First-principles data

Se on P's site next to a vacancy of In in zinc-blende InP (F-43m) (in its lowest form at each charge) was studied in r2SCAN (remark: the spin is unsure), where its Ω$_{rel}$ at q = 0 equals -9.2 Å^3, its lowest (most negative or least positive) strain derivative of the formation energy among defect orientations, (001) biaxial tension, q = 0 equals 26 meV/%, its max. slope of formation energy vs. (001) biaxial tensile strain across orientational variants of the defect, charge 0 equals 40 meV/%, its dE_f/dε for uniaxial stress ∥ [110] (ε > 0 in tension, q = 0, min. over orientations) equals -5 meV/% and its strain derivative of the defect formation energy for uniaxial stress along [110] (tensile strain positive), charge state 0, maximum over defect orientations equals 36 meV/%.
Within HSE06, a complex of a germanium dopant on a gallium site and a beryllium dopant on a gallium site in wurtzite GaN (P6$_{3}$mc) (ground-state configuration in each charge state) (remark: not checked against measurements) is found to have an Ω$_{rel}$ at q = 0 of -8.4 Å^3, a biaxial strain coefficient of the formation energy, (001) plane, tensile strain positive, charge state q = 0 of 171 meV/%, a dE_f/dε for uniaxial stress ∥ [100] (ε > 0 in tension, q = 0, min. over orientations) of 56 meV/% and a strain derivative of the defect formation energy for uniaxial stress along [100] (tensile strain positive), charge state 0, maximum over defect orientations of 59 meV/%.
A complex of a zinc-site vacancy and a copper dopant on a zinc site in cubic ZnS (ground-state configuration along the migration path) was studied in HSE06 (remark: the pair may not be bound; not checked against measurements), where its V$_{rel}$ (q = -3, E$_{F}$ = VBM) equals -7.9 Å^3 and its V$_{rel}$ (q = -3, E$_{F}$ = CBM) equals -38.3 Å^3.
Within HSE06, a complex of a silicon dopant on a hafnium site and an indium dopant on a hafnium site in monoclinic HfO$_{2}$ (P2$_{1}$/c) (ground-state configuration in each charge state) (remark: not checked against measurements) is found to have a V$_{rel}$ (q = -1, E$_{F}$ = VBM) of 3.2 Å^3, a V$_{rel}$ (q = -1, E$_{F}$ = CBM) of 3.1 Å^3, a change in formation energy per unit tensile biaxial strain in the (001) plane for charge state -1 with the Fermi level at the valence band maximum of 7 meV/% and a slope of defect formation energy vs. tensile strain, uniaxial stress along [100], charge -1, Fermi level at the valence band edge of -100 meV/%.
A bismuth dopant on an yttrium site in cubic Y$_{2}$O$_{3}$ (Ia-3) (ground-state configuration in each charge state) was studied in r2SCAN (remark: not checked against measurements), where its V$_{rel}$ (q = -2, E$_{F}$ = VBM) equals 16.5 Å^3, its V$_{rel}$ (q = -2, E$_{F}$ = CBM) equals 7.8 Å^3, its (dE_f/dε_∥)_min over orientations, (001) biaxial strain, tension positive, q = -2, E$_{F}$ = E$_{VBM}$ equals -161 meV/%, its (dE_f/dε_∥)_max over orientations, (001) biaxial strain, tension positive, q = -2, E$_{F}$ = E$_{VBM}$ equals -149 meV/%, its strain sensitivity of the defect formation energy under [110] uniaxial tensile stress, signed minimum over orientations (q = -2, Fermi level at VBM) equals -78 meV/% and its strain coefficient of the formation energy (tension positive) for uniaxial loading along [110] with free lateral relaxation, most positive over orientations, charge -2, Fermi level at E$_{V}$ equals -42 meV/%.
A complex of an aluminum-site vacancy and a scandium dopant on an aluminum site in 2H-AlN (ground-state configuration in each charge state) was studied in r2SCAN (remark: not checked against measurements), where its V$_{rel}$ (q = -1, E$_{F}$ = VBM) equals 9.5 Å^3, its V$_{rel}$ (q = -1, E$_{F}$ = CBM) equals 2.7 Å^3, its change in formation energy per unit tensile biaxial strain in the (001) plane for charge state -1 with the Fermi level at the valence band maximum equals -424 meV/%, its strain sensitivity of the defect formation energy under [100] uniaxial tensile stress, signed minimum over orientations (q = -1, Fermi level at VBM) equals -155 meV/% and its strain coefficient of the formation energy (tension positive) for uniaxial loading along [100] with free lateral relaxation, most positive over orientations, charge -1, Fermi level at E$_{V}$ equals -143 meV/%.
Within r2SCAN, Si on N's site next to Ti on Si's site in beta-Si3N4 (P63/m) (in its lowest form at each charge) (remark: not checked against measurements) is found to have a V$_{rel}$ (q = +1, E$_{F}$ = VBM) of 18.2 Å^3, a V$_{rel}$ (q = +1, E$_{F}$ = CBM) of 20.5 Å^3, a change in formation energy per unit tensile biaxial strain in the (001) plane for charge state +1 with the Fermi level at the valence band maximum of -620 meV/%, a strain sensitivity of the defect formation energy under [100] uniaxial tensile stress, signed minimum over orientations (q = +1, Fermi level at VBM) of -314 meV/% and a strain coefficient of the formation energy (tension positive) for uniaxial loading along [100] with free lateral relaxation, most positive over orientations, charge +1, Fermi level at E$_{V}$ of -84 meV/%.
Interstitial Au in rutile GeO2 (P42/mnm) (in the lowest form on its migration path) was studied in HSE06 (remark: not checked against measurements), where its V$_{rel}$ (q = +1, E$_{F}$ = VBM) equals 25.1 Å^3 and its V$_{rel}$ (q = +1, E$_{F}$ = CBM) equals 33.6 Å^3.
Within r2SCAN, a nickel interstitial defect in cuprite (Cu$_{2}$O) (ground-state configuration along the migration path) (remark: a rival form or path lies close; a doubtful electronic state; not checked against measurements) is found to have a V$_{rel}$ (q = +1, E$_{F}$ = VBM) of 8.7 Å^3 and a V$_{rel}$ (q = +1, E$_{F}$ = CBM) of 11.6 Å^3.
Within r2SCAN, a complex of an aluminum-site vacancy and an oxygen interstitial defect in CuAl$_{2}$ (I4/mcm) is found to have a relaxation volume in a 192-site supercell of 1.8 Å^3, a minimum interatomic distance between the defect atom and Al of 1.81 Å and an O defect to vacant-site-center distance of 1.94 Å.
A tungsten interstitial defect in zinc-blende SiGe (chemically ordered alloy, most stable configuration on the diffusion path) was studied in r2SCAN (remark: not checked against measurements), where its Ω$_{rel}$ at q = 0 equals 5.1 Å^3.
Within r2SCAN, Bi on Ge's site next to interstitial F in diamond-cubic Ge (Fd-3m) (in its lowest form at each charge) is found to have an Ω$_{rel}$ at q = 0 of 25.0 Å^3, a biaxial strain coefficient of the formation energy, (001) plane, tensile strain positive, charge state q = 0 of -146 meV/%, a dE_f/dε for uniaxial stress ∥ [110] (ε > 0 in tension, q = 0, min. over orientations) of -76 meV/% and a strain derivative of the defect formation energy for uniaxial stress along [110] (tensile strain positive), charge state 0, maximum over defect orientations of -67 meV/%.
A complex of a sulfur dopant on an oxygen site and a silver dopant on a zinc site in B4 ZnO (ground-state configuration in each charge state) was studied in r2SCAN (remark: not checked against measurements), where its V$_{rel}$ (q = -1, E$_{F}$ = VBM) equals 15.9 Å^3, its V$_{rel}$ (q = -1, E$_{F}$ = CBM) equals 14.2 Å^3, its change in formation energy per unit tensile biaxial strain in the (001) plane for charge state -1 with the Fermi level at the valence band maximum equals -137 meV/%, its strain sensitivity of the defect formation energy under [100] uniaxial tensile stress, signed minimum over orientations (q = -1, Fermi level at VBM) equals -43 meV/% and its strain coefficient of the formation energy (tension positive) for uniaxial loading along [100] with free lateral relaxation, most positive over orientations, charge -1, Fermi level at E$_{V}$ equals -33 meV/%.
A complex of a zinc dopant on an aluminum site and a nitrogen dopant on an oxygen site in corundum (Al$_{2}$O$_{3}$) (ground-state configuration in each charge state) was studied in HSE06 (remark: the pair may not be bound; not checked against measurements), where its V$_{rel}$ (q = -2, E$_{F}$ = VBM) equals 10.2 Å^3, its V$_{rel}$ (q = -2, E$_{F}$ = CBM) equals -6.2 Å^3, its change in formation energy per unit tensile biaxial strain in the (001) plane for charge state -2 with the Fermi level at the valence band maximum equals -445 meV/%, its strain sensitivity of the defect formation energy under [100] uniaxial tensile stress, signed minimum over orientations (q = -2, Fermi level at VBM) equals -164 meV/% and its strain coefficient of the formation energy (tension positive) for uniaxial loading along [100] with free lateral relaxation, most positive over orientations, charge -2, Fermi level at E$_{V}$ equals -148 meV/%.
A hafnium interstitial defect in zircon-type ZrSiO$_{4}$ (ground-state configuration along the migration path) was studied in r2SCAN (remark: not checked against measurements), where its V$_{rel}$ (q = +4, E$_{F}$ = VBM) equals 18.4 Å^3 and its V$_{rel}$ (q = +4, E$_{F}$ = CBM) equals 36.1 Å^3.
Within r2SCAN, a complex of a beryllium dopant on a boron site and an arsenic-on-boron antisite defect in cubic BAs (F-43m) (ground-state configuration in each charge state) (remark: not checked against measurements) is found to have a V$_{rel}$ (q = -1, E$_{F}$ = VBM) of 23.3 Å^3, a V$_{rel}$ (q = -1, E$_{F}$ = CBM) of 24.5 Å^3, a (dE_f/dε_∥)_min over orientations, (001) biaxial strain, tension positive, q = -1, E$_{F}$ = E$_{VBM}$ of -323 meV/%, a (dE_f/dε_∥)_max over orientations, (001) biaxial strain, tension positive, q = -1, E$_{F}$ = E$_{VBM}$ of -300 meV/%, a strain sensitivity of the defect formation energy under [110] uniaxial tensile stress, signed minimum over orientations (q = -1, Fermi level at VBM) of -181 meV/% and a strain coefficient of the formation energy (tension positive) for uniaxial loading along [110] with free lateral relaxation, most positive over orientations, charge -1, Fermi level at E$_{V}$ of -118 meV/%.
Within r2SCAN, a complex of a nitrogen dopant on an oxygen site and a magnesium dopant on a zirconium site in monoclinic ZrO$_{2}$ (P2$_{1}$/c) (ground-state configuration in each charge state) (remark: not checked against measurements) is found to have an Ω$_{rel}$ at q = 0 of 1.7 Å^3.
Within HSEsol, a complex of a magnesium dopant on a silicon site and a fluorine dopant on an oxygen site in alpha-quartz SiO$_{2}$ (P3$_{2}$21) (ground-state configuration in each charge state) (remark: not checked against measurements) is found to have an Ω$_{rel}$ at q = 0 of 17.0 Å^3.
Within HSE06, a complex of a hydrogen interstitial defect and an yttrium dopant on a hafnium site in zircon-type HfSiO$_{4}$ (ground-state configuration in each charge state) (remark: not checked against measurements) is found to have a V$_{rel}$ (q = +1, E$_{F}$ = VBM) of 10.5 Å^3 and a V$_{rel}$ (q = +1, E$_{F}$ = CBM) of 14.5 Å^3.
Within HSE06, Al on Si's site next to Al on Si's site in 4H-SiC (P63mc) (in its lowest form at each charge) (remark: the spin is unsure; not checked against measurements) is found to have an Ω$_{rel}$ at q = 0 of 7.2 Å^3, a biaxial strain coefficient of the formation energy, (001) plane, tensile strain positive, charge state q = 0 of -114 meV/%, a dE_f/dε for uniaxial stress ∥ [100] (ε > 0 in tension, q = 0, min. over orientations) of -54 meV/% and a strain derivative of the defect formation energy for uniaxial stress along [100] (tensile strain positive), charge state 0, maximum over defect orientations of -28 meV/%.
Within r2SCAN, a complex of a magnesium dopant on an aluminum site and a fluorine dopant on an oxygen site in rhombohedral perovskite LaAlO$_{3}$ (ground-state configuration in each charge state) (remark: rough, as the host's stress is far from linear; not checked against measurements) is found to have an Ω$_{rel}$ at q = 0 of 6.6 Å^3, a biaxial strain coefficient of the formation energy, (001) plane, tensile strain positive, charge state q = 0 of -139 meV/%, a dE_f/dε for uniaxial stress ∥ [100] (ε > 0 in tension, q = 0, min. over orientations) of -34 meV/% and a strain derivative of the defect formation energy for uniaxial stress along [100] (tensile strain positive), charge state 0, maximum over defect orientations of -26 meV/%.
Within DD-r²SCAN, a complex of an indium-site vacancy and a sulfur dopant on an arsenic site in CuAu-I ordered InGaAs$_{2}$ (chemically ordered alloy, most stable configuration at every charge state) (remark: not checked against measurements) is found to have a V$_{rel}$ (q = -1, E$_{F}$ = VBM) of -27.7 Å^3, a V$_{rel}$ (q = -1, E$_{F}$ = CBM) of -43.7 Å^3, a change in formation energy per unit tensile biaxial strain in the (001) plane for charge state -1 with the Fermi level at the valence band maximum of 229 meV/%, a minimum strain derivative of the defect formation energy over orientations, uniaxial tension along [100] of the tetragonal cell, charge state -1, Fermi level at the VBM of 68 meV/% and a formation energy change per unit tensile strain under uniaxial stress along [100] (tetragonal axes), highest value over orientations, q = -1, E$_{F}$ at the valence band maximum of 158 meV/%.
A complex of interstitial gallium and a calcium dopant on a gallium site in beta-Ga$_{2}$O$_{3}$ (ground-state configuration in each charge state) was studied in HSE06 (remark: not checked against measurements), where its Ω$_{rel}$ at q = 0 equals 32.2 Å^3, its biaxial strain coefficient of the formation energy, (001) plane, tensile strain positive, charge state q = 0 equals -528 meV/% and its strain derivative of the defect formation energy under uniaxial tension along [100], charge state 0 equals -160 meV/%.
N on O's site next to a vacancy of O in cubic Sc2O3 (Ia-3) (in its lowest form at each charge) was studied in r2SCAN (remark: not checked against measurements), where its Ω$_{rel}$ at q = 0 equals 2.8 Å^3.
Within r2SCAN, a manganese interstitial defect in c-BN (ground-state configuration along the migration path) (remark: a rival form or path lies close; not checked against measurements) is found to have a V$_{rel}$ (q = +2, E$_{F}$ = VBM) of 15.2 Å^3 and a V$_{rel}$ (q = +2, E$_{F}$ = CBM) of 16.3 Å^3.
A complex of a fluorine interstitial defect and a substitutional zinc atom in diamond cubic Si (ground-state configuration in each charge state) was studied in r2SCAN (remark: the spin is unsure), where its V$_{rel}$ (q = +1, E$_{F}$ = VBM) equals 15.6 Å^3, its V$_{rel}$ (q = +1, E$_{F}$ = CBM) equals 12.8 Å^3, its change in formation energy per unit tensile biaxial strain in the (001) plane for charge state +1 with the Fermi level at the valence band maximum equals -119 meV/%, its strain sensitivity of the defect formation energy under [110] uniaxial tensile stress, signed minimum over orientations (q = +1, Fermi level at VBM) equals -103 meV/% and its strain coefficient of the formation energy (tension positive) for uniaxial loading along [110] with free lateral relaxation, most positive over orientations, charge +1, Fermi level at E$_{V}$ equals -9 meV/%.
A complex of a gallium dopant on an indium site and a gallium dopant on an indium site in bixbyite In$_{2}$O$_{3}$ (Ia-3) (ground-state configuration in each charge state) was studied in r2SCAN (remark: not checked against measurements), where its V$_{rel}$ (q = +1, E$_{F}$ = VBM) equals -14.5 Å^3 and its V$_{rel}$ (q = +1, E$_{F}$ = CBM) equals -9.1 Å^3.
La on Zr's site next to Y on Zr's site in HfZrO4 (Pc) (an ordered alloy, in its lowest form at each charge) was studied in DD-r²SCAN (remark: not checked against measurements), where its Ω$_{rel}$ at q = 0 equals 19.4 Å^3, its biaxial strain coefficient of the formation energy, (001) plane, tensile strain positive, charge state q = 0 equals -332 meV/% and its strain derivative of the defect formation energy under uniaxial tension along [100], charge state 0 equals -10 meV/%.
A complex of a zirconium dopant on a lanthanum site and a germanium dopant on a lanthanum site in hexagonal La$_{2}$O$_{3}$ (ground-state configuration in each charge state) was studied in HSE06 (remark: not checked against measurements), where its V$_{rel}$ (q = +2, E$_{F}$ = VBM) equals -4.3 Å^3, its V$_{rel}$ (q = +2, E$_{F}$ = CBM) equals -2.6 Å^3, its change in formation energy per unit tensile biaxial strain in the (001) plane for charge state +2 with the Fermi level at the valence band maximum equals 361 meV/%, its strain sensitivity of the defect formation energy under [100] uniaxial tensile stress, signed minimum over orientations (q = +2, Fermi level at VBM) equals 60 meV/% and its strain coefficient of the formation energy (tension positive) for uniaxial loading along [100] with free lateral relaxation, most positive over orientations, charge +2, Fermi level at E$_{V}$ equals 65 meV/%.
Within HSEsol, a complex of a hydrogen interstitial defect and a lithium dopant on a beryllium site in bromellite (BeO) (ground-state configuration in each charge state) (remark: the pair may not be bound; not checked against measurements) is found to have a V$_{rel}$ (q = -2, E$_{F}$ = VBM) of 12.2 Å^3, a V$_{rel}$ (q = -2, E$_{F}$ = CBM) of -3.7 Å^3, a change in formation energy per unit tensile biaxial strain in the (001) plane for charge state -2 with the Fermi level at the valence band maximum of -408 meV/%, a strain sensitivity of the defect formation energy under [100] uniaxial tensile stress, signed minimum over orientations (q = -2, Fermi level at VBM) of -159 meV/% and a strain coefficient of the formation energy (tension positive) for uniaxial loading along [100] with free lateral relaxation, most positive over orientations, charge -2, Fermi level at E$_{V}$ of -149 meV/%.
Within DD-r²SCAN, a complex of a substitutional tin atom and a substitutional aluminum atom in cubic diamond (C) (ground-state configuration in each charge state) (remark: the pair may not be bound) is found to have a V$_{rel}$ (q = -1, E$_{F}$ = VBM) of 24.7 Å^3, a V$_{rel}$ (q = -1, E$_{F}$ = CBM) of 23.8 Å^3, a (dE_f/dε_∥)_min over orientations, (001) biaxial strain, tension positive, q = -1, E$_{F}$ = E$_{VBM}$ of -1366 meV/%, a (dE_f/dε_∥)_max over orientations, (001) biaxial strain, tension positive, q = -1, E$_{F}$ = E$_{VBM}$ of -1142 meV/%, a strain sensitivity of the defect formation energy under [110] uniaxial tensile stress, signed minimum over orientations (q = -1, Fermi level at VBM) of -749 meV/% and a strain coefficient of the formation energy (tension positive) for uniaxial loading along [110] with free lateral relaxation, most positive over orientations, charge -1, Fermi level at E$_{V}$ of -475 meV/%.
Within r2SCAN, diffusion of interstitial carbon in MoP (P-6m2) (highest TS for 2D diffusion in the (001) plane, C coordination: 2 P + 2 Mo) (remark: rough, from a coarse k-mesh) is found to have a relaxation volume of 10.9 Å^3.